Simulation summary

| Formula | Space group | Method | Result |
|---|---|---|---|
| AgAuZn4 | F-43m, #216 | r²SCAN | Im ε_inter at ħω = 3 eV 12; Im ε_inter at ħω = 5 eV 4.1 |
| Rb3Hg4F12 | Im-3 | r²SCAN | Im ε_inter at ħω = 0.5 eV 1.1; Im ε_inter at ħω = 0.75 eV 0.26; Im ε_inter at ħω = 1 eV 0.11; Im ε_inter at ħω = 1.25 eV 0.05; Im ε_inter at ħω = 1.5 eV 0.03; Im ε_inter at ħω = 2 eV 0.04 |
| BaSrPdAu | Amm2, #38 | r²SCAN | Im ε_inter at ħω = 0.5 eV 19; Im ε_inter at ħω = 0.75 eV 22; Im ε_inter at ħω = 1 eV 13; Im ε_inter at ħω = 1.25 eV 12; Im ε_inter at ħω = 1.5 eV 18; Im ε_inter at ħω = 2 eV 10 |
| Ta2VPtN | P4/mmm, #123 | r²SCAN | Im ε_inter at ħω = 0.5 eV 59; Im ε_inter at ħω = 0.75 eV 49; Im ε_inter at ħω = 1 eV 23; Im ε_inter at ħω = 1.25 eV 21; Im ε_inter at ħω = 1.5 eV 22; Im ε_inter at ħω = 2 eV 22 |
| BiHfGe2O8 | I-4m2, #119 | r²SCAN | Im ε_inter at ħω = 3 eV 1.4; Im ε_inter at ħω = 5 eV 1.0 |
| HfZr7 | Immm | r²SCAN | Im ε_inter at ħω = 0.5 eV 89; Im ε_inter at ħω = 0.75 eV 61; Im ε_inter at ħω = 1 eV 47; Im ε_inter at ħω = 1.25 eV 39; Im ε_inter at ħω = 1.5 eV 30; Im ε_inter at ħω = 2 eV 25 |
| La2Cu4InGa3 | P-4m2 | r²SCAN | Im ε_inter at ħω = 0.5 eV 69; Im ε_inter at ħω = 0.75 eV 43; Im ε_inter at ħω = 1 eV 28; Im ε_inter at ħω = 1.25 eV 22; Im ε_inter at ħω = 1.5 eV 18; Im ε_inter at ħω = 2 eV 14 |
| Cu2ZrTe3 | C2/m, #12 | r²SCAN+rVV10 | Im ε_inter at ħω = 0.5 eV 4.6; Im ε_inter at ħω = 0.75 eV 5.1; Im ε_inter at ħω = 1 eV 5.2; Im ε_inter at ħω = 1.25 eV 6.3; Im ε_inter at ħω = 1.5 eV 9.1; Im ε_inter at ħω = 2 eV 12 |
| Mg3CuGa3Ge2 | P-62m | r²SCAN | Im ε_inter at ħω = 3 eV 27; Im ε_inter at ħω = 5 eV 5.7 |
| Ti4NiN2 | Cmcm | r²SCAN | Im ε_inter at ħω = 0.5 eV 65; Im ε_inter at ħω = 0.75 eV 43; Im ε_inter at ħω = 1 eV 30; Im ε_inter at ħω = 1.25 eV 24; Im ε_inter at ħω = 1.5 eV 23; Im ε_inter at ħω = 2 eV 19 |
| BaAu2Ge2 | I4/mmm, #139 | r²SCAN | Im ε_inter at ħω = 3 eV 9.8; Im ε_inter at ħω = 5 eV 5.7 |
| Sc2AuZn16 | R3m, #160 | r²SCAN | Im ε_inter at ħω = 3 eV 25; Im ε_inter at ħω = 5 eV 5.2 |
| Ti2PtAl | Immm, #71 | r²SCAN | Im ε_inter at ħω = 0.5 eV 69; Im ε_inter at ħω = 0.75 eV 31; Im ε_inter at ħω = 1 eV 29; Im ε_inter at ħω = 1.25 eV 22; Im ε_inter at ħω = 1.5 eV 18; Im ε_inter at ħω = 2 eV 18 |
| Sc4ZnIn3 | P4/mmm, #123 | r²SCAN | Im ε_inter at ħω = 3 eV 14; Im ε_inter at ħω = 5 eV 10 |
| BaRhPt | Imma, #74 | r²SCAN | Im ε_inter at ħω = 0.5 eV 35; Im ε_inter at ħω = 0.75 eV 41; Im ε_inter at ħω = 1 eV 33; Im ε_inter at ħω = 1.25 eV 28; Im ε_inter at ħω = 1.5 eV 25; Im ε_inter at ħω = 2 eV 19 |
| Mg5Zr | P4/mmm, #123 | r²SCAN | Im ε_inter at ħω = 0.5 eV 38; Im ε_inter at ħω = 0.75 eV 48; Im ε_inter at ħω = 1 eV 71; Im ε_inter at ħω = 1.25 eV 66; Im ε_inter at ħω = 1.5 eV 41; Im ε_inter at ħω = 2 eV 27 |
| Sn5Te4S | I4/mmm, #139 | r²SCAN+rVV10 | Im ε_inter at ħω = 0.5 eV 18; Im ε_inter at ħω = 0.75 eV 24; Im ε_inter at ħω = 1 eV 39; Im ε_inter at ħω = 1.25 eV 53; Im ε_inter at ħω = 1.5 eV 61; Im ε_inter at ħω = 2 eV 47 |
| Zr2PtZn | P4/mmm, #123 | r²SCAN | Im ε_inter at ħω = 0.5 eV 53; Im ε_inter at ħω = 0.75 eV 44; Im ε_inter at ħω = 1 eV 36; Im ε_inter at ħω = 1.25 eV 27; Im ε_inter at ħω = 1.5 eV 24; Im ε_inter at ħω = 2 eV 20 |
| ScZrFe4 | F-43m | r²SCAN | Im ε_inter at ħω = 3 eV 14; Im ε_inter at ħω = 5 eV 11 |
| LaIr2Sn2 | P4/nmm | r²SCAN | Im ε_inter at ħω = 0.5 eV 33; Im ε_inter at ħω = 0.75 eV 40; Im ε_inter at ħω = 1 eV 40; Im ε_inter at ħω = 1.25 eV 29; Im ε_inter at ħω = 1.5 eV 20; Im ε_inter at ħω = 2 eV 16 |
| La2CoAu | R-3m, #166 | r²SCAN | Im ε_inter at ħω = 3 eV 8.7; Im ε_inter at ħω = 5 eV 5.1 |
| Zr4NiZn | I422 | r²SCAN | Im ε_inter at ħω = 3 eV 14; Im ε_inter at ħω = 5 eV 7.4 |
| Au6InGa | P4/mmm | r²SCAN | Im ε_inter at ħω = 0.5 eV 83; Im ε_inter at ħω = 0.75 eV 25; Im ε_inter at ħω = 1 eV 16; Im ε_inter at ħω = 1.25 eV 13; Im ε_inter at ħω = 1.5 eV 14; Im ε_inter at ħω = 2 eV 11 |
| La2Ni4Ge3As | P4mm, #99 | r²SCAN | Im ε_inter at ħω = 3 eV 8.7; Im ε_inter at ħω = 5 eV 11 |
| Y2Pt4CuAl3 | P-4m2 | r²SCAN | Im ε_inter at ħω = 0.5 eV 96; Im ε_inter at ħω = 0.75 eV 56; Im ε_inter at ħω = 1 eV 37; Im ε_inter at ħω = 1.25 eV 26; Im ε_inter at ħω = 1.5 eV 24; Im ε_inter at ħω = 2 eV 14 |
| BaMg2Rh | Cmcm, #63 | r²SCAN | Im ε_inter at ħω = 3 eV 7.8; Im ε_inter at ħω = 5 eV 3.2 |
| NiSiAsP2 | Cm, #8 | r²SCAN | Im ε_inter at ħω = 0.5 eV 14; Im ε_inter at ħω = 0.75 eV 20; Im ε_inter at ħω = 1 eV 21; Im ε_inter at ħω = 1.25 eV 12; Im ε_inter at ħω = 1.5 eV 8.2; Im ε_inter at ħω = 2 eV 15 |
| La2Pd3Si5 | Ibam, #72 | r²SCAN | Im ε_inter at ħω = 0.5 eV 68; Im ε_inter at ħω = 0.75 eV 48; Im ε_inter at ħω = 1 eV 32; Im ε_inter at ħω = 1.25 eV 21; Im ε_inter at ħω = 1.5 eV 20; Im ε_inter at ħω = 2 eV 18 |
| ScMgZnSn | Pmmm | r²SCAN | Im ε_inter at ħω = 0.5 eV 25; Im ε_inter at ħω = 0.75 eV 19; Im ε_inter at ħω = 1 eV 22; Im ε_inter at ħω = 1.25 eV 22; Im ε_inter at ħω = 1.5 eV 20; Im ε_inter at ħω = 2 eV 27 |
| Li8Pb3 | R-3m, #166 | r²SCAN | Im ε_inter at ħω = 0.5 eV 52; Im ε_inter at ħω = 0.75 eV 19; Im ε_inter at ħω = 1 eV 25; Im ε_inter at ħω = 1.25 eV 17; Im ε_inter at ħω = 1.5 eV 17; Im ε_inter at ħω = 2 eV 9.5 |
| Ti3Co2Ir | P4/mmm, #123 | r²SCAN | Im ε_inter at ħω = 3 eV 25; Im ε_inter at ħω = 5 eV 12 |
| Sr2AuGa3Al4 | P-4m2, #115 | r²SCAN | Im ε_inter at ħω = 0.5 eV 42; Im ε_inter at ħω = 0.75 eV 25; Im ε_inter at ħω = 1 eV 22; Im ε_inter at ħω = 1.25 eV 22; Im ε_inter at ħω = 1.5 eV 22; Im ε_inter at ħω = 2 eV 27 |